Mo((CH3)3CN)2(HN(CH3)2)(N(CH3)2)(NH) adsorbed on Mo/N-terminated β-Mo2N(001) was studied in RPBE//rev-vdW-DF2 (remark: the same calculation in rev-vdW-DF2 missed its lab check), where its E_f (vs. Mo(s), CH₄(g), NH₃(g), H₂(g)) equals 12.74 eV.
oxygen interstitial (O_i) in amorphous Ga-Zn oxide with Ga:Zn = 1:1 (at a site where it rests at charge 0 as a peroxide ion, with O bonded to Ga at 1.94 Å, Zn at 2.05 Å, Zn at 2.06 Å, and O bonded to Zn at 1.95 Å, Zn at 2.33 Å, Zn at 2.41 Å, Fermi level at the conduction band minimum, against ½O2) was studied in HSE06 (relaxed in HSE06) (remark: a learned potential made the glass; not checked against measurements, and a related check on crystals missed; one site in one model), where its E_f (q = 0) equals 1.07 eV, its E_f (q = -1) equals -0.02 eV and its E_f (q = -2) equals -1.57 eV.
The Va_O–Sn_Ga pair in monoclinic InGaZnO₄ (indium gallium zinc oxide) (P2/m, No. 10) (cation-ordered structure, O site coordinated by 2 Ga + 2 Zn (mean distance 1.99 Å), total magnetic moment 1 μB for q = +2 and 0 μB for q = +1) was studied in DFT-HSE06 (remark: one charge is never the lowest (negative U); the pair isn't bound at some charges), where its configuration coordinate displacement ΔQ for the +2/+1 transition equals 3.88 amu^½ Å and its largest atomic displacement between the +2 and +1 charge states equals 0.23 Å.
SF₄/Si(100)-(2×1)-H (one H bonded to each dimer atom) (molecular adsorption, coverage 0.85 nm⁻²) was studied in r²SCAN+rVV10 (remark: not checked against measurements; at best metastable, as a reacted form is lower in r2SCAN+rVV10), where its adsorption energy (negative if bound) equals -0.29 eV.